First-principles data

Q: What does r2SCAN+rVV10 give for Ca6S5Te in C2/m (remark: doubtful)?
A: The electron effective mass is 0.41 electron masses.